DFT results

Compound  Space group  Functional  Bulk modulus [GPa]
Ca2IrCdC  P4/mmm  HSE06  78
trigonal ZrTiMo  No. 156  PBEsol  144
monoclinic YSc$_2$Cu$_3$O$_6$  No. 12  MACE-MPA-0 (machine-learned potential)  124
Hf4PtCu  P4/mmm  SevenNet-0 (machine-learned potential)  137
AgGaSSe  C2/m  rVV10  26
TaAgPtNi  I-4m2  PET-OMat-S (machine-learned potential)  203
hexagonal Sc$_7$Ti  No. 187  PET-OMAD-S (machine-learned potential)  52
cubic Hf$_4$N  No. 221  PBEsol  160
SrCaCd4Se6  C2  PBEsol  60
LuSc2InN4  Pmmm  PBEsol  197
tetragonal SrAgCuSi$_2$  No. 119  HSE06  79
Rb2AuH  R-3m  PET-MAD-S 1.6 (machine-learned potential)  12
rhombohedral LiTaN$_2$  No. 166  SevenNet-0 (machine-learned potential)  106
triclinic HfZrPb$_4$  No. 2  PET-OMAD-S (machine-learned potential)  73
monoclinic CsRbAu$_2$Cl$_2$F$_4$  No. 8  PBEsol  10
rhombohedral Ba$_2$Au  No. 166  PET-OMAD-S (machine-learned potential)  13